At the DFT (r2SCAN) level, P$_\text{Si}$–V$_\text{Si}$ in hafnon (hafnium silicate) (remark: P_Si–v_Si(-3) may not be converged; P_Si–v_Si can rearrange into a lower defect) shows a metastable (-2/-3) level relative to the valence band maximum of 1.94 eV.
According to r2SCAN+rVV10, triclinic C$_7$H$_9$N$_2$NaO$_6$ (P-1, no. 2) has a distance to the convex hull of 259 meV per atom, an energy of cohesion of 4.70 eV per atom and a D$_{calc}$ of 1.75 g cm⁻³.
At the r2SCAN+U level, a (1 1 0)-oriented monoclinic Fe$_2$O$_9$S$_2$ surface (C2/m, no. 12) (terminated by a half-occupied layer of O, with O, S, a half-occupied layer of O and Fe beneath) shows an outward relaxation of surface O atoms relative to the slab center of 0.07 angstrom.
At the hybrid DFT (HSE06) level, a Cl$_\text{O}$ center in zeta-niobium(V) oxide (site 8f at 0.11 0.45 0.97) (remark: further charges may be stable) shows a (+1/0) level relative to the valence band maximum of 3.50 eV and a (+1/0) level's depth below the conduction band minimum of 0.60 eV.
At the r2SCAN with HSE06 band edges level, a vanadium-for-Mg substitution in orthorhombic B$_2$C$_2$Mg (Cmce, no. 64) (site 8d at 0.15 0 0, in the growth that favours it most) shows a defect formation enthalpy with the Fermi energy at midgap of 1.14 eV.
At the DFT (r2SCAN) level, a (0001)-oriented WC-type ruthenium monoboride surface (terminated by a half-occupied layer of B, with Ru beneath) shows a direction-averaged surface stress (tensile positive) of 0.9 N/m.
According to r2SCAN with HSE06 band edges, a Mo$_\text{V}$ center in monoclinic BiMgVO$_5$ (bismuth magnesium vanadium oxide) (P2$_1$/c, no. 14) (remark: further charges may be stable) has a free-to-bound emission linewidth at 300 K (hole capture in charge state 0) of 0.67 eV.
According to r2SCAN+U, a (1 0 0) slab of monoclinic Al$_2$V$_4$O$_9$ (aluminum vanadium oxide) (C2/c, no. 15) (Al$_2$O$_3$-terminated, with O beneath and, on the other side, O-terminated, with V$_2$O$_2$ beneath) has a mean specific surface energy of 1.88 J m-2, an energy of filled surface states above the top of the valence band of 0.46 eV and a tensile surface stress averaged over both faces and all in-plane directions of -0.8 N/m.
According to r2SCAN with HSE06 band edges, a H$_\text{i}$ center in orthorhombic Ca$_4$MgN$_6$Si$_2$ (Fddd, no. 70) has a (+1/-1) level relative to the valence band maximum of 2.25 eV and a (+1/-1) level's depth below the conduction band minimum of 1.39 eV.
At the DFT (r2SCAN) level, a (1 1 0) slab of monoclinic InGa$_2$AlO$_6$ (indium gallium aluminum oxide) (C2/c, no. 15) (O-terminated, with In beneath) shows an outward relaxation of surface O atoms relative to the slab center of 0.02 angstrom.
According to DFT (r2SCAN), S$_\text{O}$–Ta$_\text{Hf}$ in monoclinic hafnia (P2$_1$/c, no. 14) (remark: S_O–Ta_Hf(+5) may not be converged; the host may rearrange around S_O–Ta_Hf(+5); a level of S_O–Ta_Hf may be missing) has a complex binding energy for S$_\text{O}^{+4}$ + Ta$_\text{Hf}^{+1}$ ⇌ (S$_\text{O}$–Ta$_\text{Hf}$)$^{+5}$ (positive means attraction) of -0.75 eV.
At the hybrid DFT (HSE06) level, a (11-20)-oriented rhombohedral AlPSZn surface (R3m, no. 160) (AlPSZn-terminated, with AlPSZn beneath, from the bulk band edges) shows a conduction band minimum below the vacuum level of 3.32 eV.